r²SCAN ΔSCF on r²SCAN+rVV10 geometries predicts that a surface Al atom (bonded to 3 O, and to Cl of the adsorbate; 0.3 Å above the adsorbate-free surface's top heavy atom) beside intact adsorbed MoOCl4 on clean α-Al₂O₃(0001) surface (surface coverage 0.73 nm⁻²) (remark: its lab check passed, but had no case like this; partly dissociated, with a bond stretched by over 18%; its calibration, in a metal, may not carry over; a bond of the surface opens) has an Al 2p3/2 binding energy (referenced to the vacuum level of the adsorbate-free surface, calibrated to one measured line) of 78.75 eV.